{"compound": "C14H28CuN2O12S2", "space_group": "P-1", "method": "r2SCAN+rVV10 shifted to the HSE06 gap", "principal index of refraction at λ = 589 nm with vibration direction 46° from c": 1.52, "refractive index at 589 nm for light polarized at 13° to a": 1.68, "index of refraction at 46° to the b-axis for a wavelength of 589 nm": 1.68}
{"compound": "Ba₃MnO₅", "space_group": "I4/mcm", "method": "r2SCAN+U shifted to the HSE06 gap", "refractive index at 589 nm (E ⊥ c)": 2.05, "index of refraction along c at a wavelength of 589 nm": 2.11}
{"compound": "KMgSbTe3", "space_group": "P21/m", "method": "r2SCAN+rVV10 shifted to the HSE06 gap", "principal index of refraction at λ = 589 nm with vibration direction 5° from c": 3.30, "principal refractive index at 589 nm (axis close to the bc-plane normal)": 4.11, "refractive index nb at 589 nm": 5.43}
{"compound": "Bi₂O₂S (bismuth oxysulphide)", "space_group": "Pnnm", "method": "r2SCAN shifted to the HSE06 gap", "na(589 nm)": 3.31, "refractive index nb at 589 nm": 3.10, "index of refraction along c at a wavelength of 589 nm": 3.42}
{"compound": "Br₄InNaSr", "space_group": "Imma", "method": "r2SCAN+rVV10 shifted to the HSE06 gap", "na(589 nm)": 1.93, "refractive index nb at 589 nm": 1.97, "index of refraction along c at a wavelength of 589 nm": 1.93}
{"compound": "Rb3Ca2I2Cl5", "space_group": "I4/mmm", "method": "r2SCAN+rVV10 shifted to the HSE06 gap", "refractive index at 589 nm (E ⊥ c)": 1.72, "index of refraction along c at a wavelength of 589 nm": 1.75}
{"compound": "Ba₂Be₂O₆U", "space_group": "R3̄m", "method": "r2SCAN+U shifted to the HSE06 gap", "refractive index at 589 nm (E ⊥ c)": 1.96, "index of refraction along c at a wavelength of 589 nm": 1.97}
{"compound": "AgBSe₂", "space_group": "P1̄", "method": "r2SCAN+rVV10 shifted to the HSE06 gap", "index of refraction at 45° to the b-axis for a wavelength of 589 nm": 2.41, "refractive index at 589 nm for light polarized at 37° to a": 2.78, "index of refraction at 46° to the b-axis for a wavelength of 589 nm": 3.11}
{"compound": "C₁₈H₁₈Br₂N₂O₂", "space_group": "P1̄", "method": "r2SCAN+rVV10 shifted to the HSE06 gap", "index of refraction at 32° to the b-axis for a wavelength of 589 nm": 1.57, "refractive index at 589 nm for light polarized at 26° to a": 1.86, "principal index of refraction at λ = 589 nm with vibration direction 20° from c": 2.03}
{"compound": "C3H7ClFN", "space_group": "P21/c", "method": "r2SCAN+rVV10 shifted to the HSE06 gap", "refractive index nb at 589 nm": 1.62, "principal refractive index at 589 nm (axis close to the bc-plane normal)": 1.63, "principal index of refraction at λ = 589 nm with vibration direction 5° from c": 1.66}
{"compound": "LiPO₂F₂ (lithium phosphorodifluoridate)", "space_group": "C2/c", "method": "r2SCAN shifted to the HSE06 gap", "refractive index nb at 589 nm": 1.38, "na(589 nm)": 1.38, "RI (λ = 589 nm, ⊥ ab plane)": 1.39}
{"compound": "CaMg₄O₁₂V₃", "space_group": "Cc", "method": "r2SCAN+U shifted to the HSE06 gap", "refractive index at 589 nm nearly normal to the ab plane": 1.95, "refractive index nb at 589 nm": 2.00, "refractive index at 589 nm for light polarized at 4° to a": 2.00}
{"compound": "Mn₉Te₈", "space_group": "P1", "method": "r2SCAN+rVV10 shifted to the HSE06 gap", "refractive index at 589 nm for light polarized at 41° to a": 3.40, "principal index of refraction at λ = 589 nm with vibration direction 4° from c": 3.56, "index of refraction at 38° to the b-axis for a wavelength of 589 nm": 3.64}
{"compound": "CuMnO₈Pa₂", "space_group": "P1", "method": "r2SCAN shifted to the HSE06 gap", "principal index of refraction at λ = 589 nm with vibration direction 50° from c": 2.46, "index of refraction at 52° to the b-axis for a wavelength of 589 nm": 2.51, "refractive index at 589 nm for light polarized at 47° to a": 2.58}
{"compound": "AsBa₂BiZn", "space_group": "P2₁/m", "method": "r2SCAN+rVV10 shifted to the HSE06 gap", "refractive index nb at 589 nm": 3.64, "refractive index at 589 nm for light polarized at 30° to a": 3.35, "principal index of refraction at λ = 589 nm with vibration direction 13° from c": 3.72}
{"compound": "PON (phosphoryl nitride)", "space_group": "Cc", "method": "r2SCAN shifted to the HSE06 gap", "index of refraction along c at a wavelength of 589 nm": 1.66, "refractive index nb at 589 nm": 1.73, "refractive index n at 589 nm for polarisation normal to (100)": 1.82}